TiRe4N3 (space group P63/mmc), (0001) surface | r2SCAN | surface energy 1.26 J m-2
monoclinic Cu2HgGeTeS3(110) (space group No. 8) | r2SCAN+rVV10 | surface energy 0.52 J m-2
orthorhombic Zn2GaO2N(130) (space group No. 36) | r2SCAN | surface energy 1.37 J m-2
cubic Mg3ZnS4(211) (space group No. 215) | r2SCAN | surface energy 0.89 J m-2
defect chalcopyrite CdAl2Te4(110) | r2SCAN+rVV10 (remark: may be polar) | surface energy 0.60 J m-2
rhombohedral LaInSn3Se5(11-20) (space group No. 160) | r2SCAN (remark: perhaps lowered by a distortion) | surface energy 0.39 J m-2
Li2Mg12ScAlO16 (space group R-3m), (10-17) surface | r2SCAN+rVV10 (remark: may be polar) | surface energy 1.90 J m-2
hexagonal cesium dithionate(10-11) (space group No. 186) | r2SCAN+rVV10 | surface energy 0.32 J m-2